{"formula": "non-crystalline As50Sb10Te40 (at.%)", "xc": "r2SCAN+rVV10", "remark": "a learned potential made the glass", "density [g/cm³]": 5.413, "Young's modulus [GPa]": 22.5, "CN_avg": 2.66, "average bond length [angstrom]": 2.653, "energy of formation [eV atom⁻¹]": 0.0946}
{"formula": "amorphous Si42La36Al22 oxide", "xc": "DFT (r2SCAN)", "remark": "a learned potential made the glass", "ΔE_f [eV atom⁻¹]": -3.286}
{"formula": "non-crystalline Ge30Se20S50 (at.%)", "xc": "DFT (r2SCAN)", "remark": "a learned potential made the glass", "static k value": 6.25}
{"formula": "amorphous Co64Mo15B14Ge7", "xc": "DFT (r2SCAN)", "remark": "a learned potential made the glass", "density [g/cm³]": 8.809, "CN_avg": 12.1, "average bond length [angstrom]": 2.497, "energy of formation [eV atom⁻¹]": 0.0843}
{"formula": "a-W59Ir31Pt10", "xc": "DFT (r2SCAN)", "remark": "a learned potential made the glass", "density [g/cm³]": 19.72, "CN_avg": 12.2, "average bond length [angstrom]": 2.813, "energy of formation [eV atom⁻¹]": 0.0884}
{"formula": "non-crystalline (TiO2)0.592(Nb2O5)0.225(Bi2O3)0.183", "xc": "r2SCAN with HSE06's shift", "remark": "a learned potential made the glass", "calculated optical band gap (Tauc) [eV]": 3.79, "refractive index n at λ = 633 nm": 2.370}
{"formula": "non-crystalline La2O3", "xc": "r2SCAN+rVV10", "remark": "a learned potential made the glass", "density [g/cm³]": 6.130, "Young's modulus [GPa]": 70.7, "average cation CN": 6.18, "average bond length [angstrom]": 2.445, "energy of formation [eV atom⁻¹]": -3.62}
{"formula": "non-crystalline Al0.47B0.34Si0.19O1.478N0.078", "xc": "DFT (r2SCAN)", "remark": "a learned potential made the glass", "static k value": 6.37}
{"formula": "non-crystalline Ga13Ge7Sb50S30", "xc": "r2SCAN with HSE06's shift", "remark": "a learned potential made the glass", "refractive index n at λ = 1550 nm": 4.694}
{"formula": "non-crystalline In11Ge25Si20Se44", "xc": "DFT (r2SCAN)", "remark": "a learned potential made the glass", "static k value": 17.9}
{"formula": "non-crystalline Si0.54Al0.24Y0.22O1.332N0.292", "xc": "DFT (r2SCAN)", "remark": "a learned potential made the glass", "static k value": 8.37}
{"formula": "amorphous Zn72Mg17Al11 oxide", "xc": "r2SCAN+rVV10", "remark": "a learned potential made the glass", "density [g/cm³]": 4.839, "Young's modulus [GPa]": 101, "average cation CN": 4.22, "average bond length [angstrom]": 1.968, "energy of formation [eV atom⁻¹]": -1.97}
{"formula": "amorphous Si75La25 oxynitride with 25% N", "xc": "r2SCAN with HSE06's shift", "remark": "a learned potential made the glass", "refractive index n at λ = 633 nm": 1.805}
{"formula": "non-crystalline B18C65N17 (ρ = 3.217 g/cm³)", "xc": "DFT (r2SCAN)", "remark": "a learned potential made the glass", "static k value": 10.5}
{"formula": "non-crystalline (ZrO2)0.667(Nb2O5)0.267(Bi2O3)0.067", "xc": "r2SCAN+rVV10", "remark": "a learned potential made the glass", "density [g/cm³]": 5.451, "Young's modulus [GPa]": 98.5, "average cation CN": 6.12, "average bond length [angstrom]": 2.090, "energy of formation [eV atom⁻¹]": -3.13}
{"formula": "non-crystalline (SiO2)0.667(K2O)0.2(P2O5)0.073(Na2O)0.06", "xc": "DFT (r2SCAN)", "remark": "a learned potential made the glass", "static k value": 6.05}
{"formula": "non-crystalline Ge35Se65", "xc": "DFT (r2SCAN)", "remark": "a learned potential made the glass", "static k value": 8.97}
{"formula": "non-crystalline (SiO2)0.78(B2O3)0.128(P2O5)0.091", "xc": "r2SCAN+rVV10", "remark": "a learned potential made the glass", "density [g/cm³]": 2.224, "Young's modulus [GPa]": 55.7, "average cation CN": 3.81, "average bond length [angstrom]": 1.567, "energy of formation [eV atom⁻¹]": -2.76}
{"formula": "non-crystalline (SiO2)0.845(Al2O3)0.07(SrO)0.086", "xc": "r2SCAN with HSE06's shift", "remark": "a learned potential made the glass", "calculated optical band gap (Tauc) [eV]": 6.89, "refractive index n at λ = 633 nm": 1.506}
{"formula": "amorphous Ge5Se75Te20", "xc": "r2SCAN+rVV10", "remark": "a learned potential made the glass", "density [g/cm³]": 4.585, "Young's modulus [GPa]": 14.1, "CN_avg": 2.15, "average bond length [angstrom]": 2.463, "energy of formation [eV atom⁻¹]": 0.0542}
{"formula": "non-crystalline Ge16Te50S34", "xc": "r2SCAN with HSE06's shift", "remark": "a learned potential made the glass; this method failed a lab check: Tauc gap, between like materials", "calculated optical band gap (Tauc) [eV]": 0.837}
{"formula": "non-crystalline (SiO2)0.718(K2O)0.192(Na2O)0.09", "xc": "DFT (r2SCAN)", "remark": "a learned potential made the glass", "static k value": 6.02}
{"formula": "non-crystalline Si0.94Al0.06O1.609N0.24", "xc": "DFT (r2SCAN)", "remark": "a learned potential made the glass", "static k value": 4.46}
{"formula": "amorphous Hf94Si6 oxynitride with 50% N", "xc": "r2SCAN with HSE06's shift", "remark": "a learned potential made the glass", "calculated optical band gap (Tauc) [eV]": 3.32, "refractive index n at λ = 633 nm": 2.444}